{"compound": "Ga2SeS", "space_group": "P-3m1", "method": "G0W0@r2SCAN (with r2SCAN's spin-orbit coupling added)", "computed least direct gap by G0W0 with spin-orbit coupling [eV]": 2.57, "computed excess of the least direct gap over the band gap by G0W0 with spin-orbit coupling [eV]": 0.01}
{"compound": "Ba2HfO4", "space_group": "I4/mmm", "method": "r2SCAN+rVV10", "bulk modulus [GPa]": 124}